First-principles data

crystal; system; functional; remark; segregation energy from the same defect in bulk MoSi2 (negative if bound) [eV]
diffusion of the pair of substitutional P and a vacancy on Si sites along the coincidence interface of tetragonal MoSi2(110) with Si-terminated 3C-SiC(111); domain-matched at 4:9 surface unit cells, 0.1° twist, SiC carrying strains of -2% and -2.3%; PBEsol; "the same calculation in r2SCAN missed its lab check; an idealized interface"; -0.66
diffusion of the interstitial B along the coincidence interface of tetragonal MoSi2(110) with Ta-terminated WC-type TaN(0001); domain-matched at 4:9 surface unit cells, 0.1° twist, TaN carrying strains of 2.8% and 2.5%; PBEsol; "the same calculation in r2SCAN missed its lab check; an idealized interface"; -1.79
diffusion of the pair of substitutional Cl and a vacancy on Si sites along the coincidence interface of tetragonal MoSi2(110) with N-terminated TiN(111); domain-matched at 4:9 surface unit cells, 0.1° twist, TiN carrying strains of 0.9% and 0.6%; r2SCAN; "this method missed its lab check; an idealized interface"; -3.03
diffusion of the Mo vacancy along the (112)[1-10] symmetric tilt grain boundary in C11b MoSi2; -; r2SCAN; not checked against measurements; -0.91
diffusion of the pair of substitutional S and a vacancy on Si sites along the coincidence interface of tetragonal MoSi2(110) with two sheets of graphene; surface cell ratio 4:13, relative rotation 13.9°, residual graphene strain 2.1% / 1.8%; RPBE+D4; "the same calculation in r2SCAN missed its lab check; an idealized interface; may be too low, as the bulk's cell is small"; -2.45